Formula  Space group  Functional  Formation enthalpy [eV atom⁻¹]
YScOS₂  #129  PBEsol  -2.55
Mn₂FeCoP₄  #82  PBEsol  -0.05